TiRh6Al5 (010) [No. 65] (19.0-Å-thick slab) was studied in DFT (r2SCAN), where its specific surface energy equals 1.81 J/m2.
CrAs2 (100) [No. 12] (7.6-Å-thick slab) was studied in SevenNet-0 (machine-learned potential), where its specific surface energy equals 0.62 J/m2.